Computed values

At the scalar-relativistic MP2 level, a pair of neutral S and Pd atoms in vacuum (lowest electronic state found, head-on collision, by centre-of-mass energy) (remark: not checked against measurements) shows a distance of closest approach at 1 eV of 1.636 Å, a distance of closest approach at 3 eV of 1.569 Å, a distance of closest approach at 10 eV of 1.430 Å, a distance of closest approach at 30 eV of 1.240 Å, a distance of closest approach at 100 eV of 1.004 Å and a distance of closest approach at 300 eV of 0.790 Å.